Simulation summary

Within r2SCAN, CuSnAsS4 (Imma) is found to have a B/G ratio of 2.27, a P-wave velocity VP of 5.25 km/s, a transverse sound velocity of 2.77 km/s, a mean sound velocity vm of 3.09 km/s, a characteristic Debye temperature Θ of 338 K and a minimal lattice thermal conductivity (k_min) of 0.81 W m⁻¹ K⁻¹.
Within r2SCAN+rVV10, potassium tetrathiophosphate (Pnma, #62) is found to have a B/G ratio of 1.88, a P-wave velocity VP of 4.18 km/s, a transverse sound velocity of 2.33 km/s, a mean sound velocity vm of 2.60 km/s, a characteristic Debye temperature Θ of 260 K and a minimal lattice thermal conductivity (k_min) of 0.56 W m⁻¹ K⁻¹.
Ni3RuY2 (R-3m, #166) was studied in r2SCAN (remark: metallic, and in good metals electrons carry most of the heat), where its B/G ratio equals 2.96, its P-wave velocity VP equals 5.04 km/s, its transverse sound velocity equals 2.43 km/s, its mean sound velocity vm equals 2.73 km/s, its characteristic Debye temperature Θ equals 325 K and its minimal lattice thermal conductivity (k_min) equals 0.88 W m⁻¹ K⁻¹.
Sb4SeTe2 (R-3m, #166) was studied in r2SCAN+rVV10 (remark: metallic, and in good metals electrons carry most of the heat), where its B/G ratio equals 1.62, its P-wave velocity VP equals 3.12 km/s, its transverse sound velocity equals 1.82 km/s, its mean sound velocity vm equals 2.01 km/s, its characteristic Debye temperature Θ equals 191 K and its minimal lattice thermal conductivity (k_min) equals 0.38 W m⁻¹ K⁻¹.
C18H8B2N4S4 (P-1) was studied in r2SCAN+rVV10, where its B/G ratio equals 1.73, its P-wave velocity VP equals 3.82 km/s, its transverse sound velocity equals 2.18 km/s, its mean sound velocity vm equals 2.43 km/s, its characteristic Debye temperature Θ equals 312 K and its minimal lattice thermal conductivity (k_min) equals 0.85 W m⁻¹ K⁻¹.
Ti6CoGa2 (P-62m) was studied in r2SCAN (remark: metallic, and in good metals electrons carry most of the heat), where its B/G ratio equals 1.96, its P-wave velocity VP equals 6.15 km/s, its transverse sound velocity equals 3.39 km/s, its mean sound velocity vm equals 3.78 km/s, its characteristic Debye temperature Θ equals 448 K and its minimal lattice thermal conductivity (k_min) equals 1.1 W m⁻¹ K⁻¹.
BaHfN2 (I-42d) was studied in r2SCAN, where its B/G ratio equals 2.77, its P-wave velocity VP equals 4.22 km/s, its transverse sound velocity equals 2.08 km/s, its mean sound velocity vm equals 2.34 km/s, its characteristic Debye temperature Θ equals 260 K and its minimal lattice thermal conductivity (k_min) equals 0.65 W m⁻¹ K⁻¹.
Within r2SCAN+U, MnPdIrO6 (P-31c) (remark: metallic, and in good metals electrons carry most of the heat) is found to have a B/G ratio of 1.82, a P-wave velocity VP of 4.96 km/s, a transverse sound velocity of 2.79 km/s, a mean sound velocity vm of 3.11 km/s, a characteristic Debye temperature Θ of 418 K and a minimal lattice thermal conductivity (k_min) of 1.2 W m⁻¹ K⁻¹.
Al2La5Sb (I4/mcm, #140) was studied in r2SCAN (remark: metallic, and in good metals electrons carry most of the heat), where its B/G ratio equals 2.38, its P-wave velocity VP equals 3.53 km/s, its transverse sound velocity equals 1.83 km/s, its mean sound velocity vm equals 2.05 km/s, its characteristic Debye temperature Θ equals 193 K and its minimal lattice thermal conductivity (k_min) equals 0.40 W m⁻¹ K⁻¹.
Sr2Zn3 (Cmcm, #63) was studied in r2SCAN (remark: metallic, and in good metals electrons carry most of the heat), where its B/G ratio equals 2.66, its P-wave velocity VP equals 3.22 km/s, its transverse sound velocity equals 1.61 km/s, its mean sound velocity vm equals 1.81 km/s, its characteristic Debye temperature Θ equals 178 K and its minimal lattice thermal conductivity (k_min) equals 0.39 W m⁻¹ K⁻¹.
Within r2SCAN+rVV10, CF3Sc3 (R-3, #148) (remark: metallic, and in good metals electrons carry most of the heat) is found to have a B/G ratio of 1.82, a P-wave velocity VP of 6.04 km/s, a transverse sound velocity of 3.40 km/s, a mean sound velocity vm of 3.78 km/s, a characteristic Debye temperature Θ of 478 K and a minimal lattice thermal conductivity (k_min) of 1.3 W m⁻¹ K⁻¹.
HfFeIrGa (F-43m) was studied in r2SCAN, where its B/G ratio equals 1.89, its P-wave velocity VP equals 4.79 km/s, its transverse sound velocity equals 2.66 km/s, its mean sound velocity vm equals 2.97 km/s, its characteristic Debye temperature Θ equals 361 K and its minimal lattice thermal conductivity (k_min) equals 0.94 W m⁻¹ K⁻¹.